Calculated properties

r2SCAN meta-GGA run on Y3CS2 in C2/m finished: formation energy = -1.83 eV per atom
r2SCAN meta-GGA run on Remeika phase La3Rh4Sn13 finished: formation energy = -0.62 eV per atom
r2SCAN meta-GGA run on Pd6PtBi in P4/mmm finished: formation energy = -0.14 eV per atom
r2SCAN meta-GGA run on Pd2Au8Zn in C2/m finished: formation energy = -0.11 eV per atom
r²SCAN+rVV10 run on K2NaNpCl6 in P21/c finished: formation energy = -2.35 eV per atom
r2SCAN meta-GGA run on Cs2TeO2F4 in C2/m finished: formation energy = -2.25 eV per atom
r²SCAN+rVV10 run on CrHf3Te8 in R-3m finished: formation energy = -0.81 eV per atom
r2SCAN meta-GGA run on Ca2AgPuO6 in C2/m finished: formation energy = -2.46 eV per atom
r²SCAN+U+rVV10 run on MnF4 in Pnma finished: formation energy = -2.40 eV per atom; vs experiment: MnF4 (phase not stated): formation enthalpy = -1108 kJ/mol, or -2.297 eV/atom (298 K)
r2SCAN meta-GGA run on W2Co in I4/mcm finished: formation energy = 0.11 eV per atom
r2SCAN meta-GGA run on Pd5Al2Ge in Pbam finished: formation energy = -0.70 eV per atom
r²SCAN+U run on Ca2LaFe3O8 in Pmc2_1 finished: formation energy = -2.60 eV per atom
r²SCAN+U run on ZnMnF4 in Pnc2 finished: formation energy = -2.77 eV per atom
r²SCAN+rVV10 run on MnTe5 in Cmmm finished: formation energy = -0.15 eV per atom
r2SCAN meta-GGA run on TmRu2Si2 in I4/mmm finished: formation energy = -0.97 eV per atom
r2SCAN meta-GGA run on SrZn2GaSi in I4mm finished: formation energy = -0.40 eV per atom
r2SCAN meta-GGA run on Pd9Sn2Sb in P4/mmm finished: formation energy = -0.46 eV per atom
r2SCAN meta-GGA run on Y2CuGa in Fm-3m finished: formation energy = -0.46 eV per atom
r2SCAN meta-GGA run on MgAu3Zn3 in R-3 finished: formation energy = -0.31 eV per atom
r2SCAN meta-GGA run on Y2Co2AlSn3 in Cm finished: formation energy = -0.45 eV per atom
r²SCAN+U run on Gd2MnCrO6 in P2_1/c finished: formation energy = -3.05 eV per atom
r2SCAN meta-GGA run on Mg2PtZn6 in C2/m finished: formation energy = -0.26 eV per atom
r2SCAN meta-GGA run on Ni2SbTe3 in C2/m finished: formation energy = -0.20 eV per atom
r2SCAN meta-GGA run on RhPtSb in F-43m finished: formation energy = -0.30 eV per atom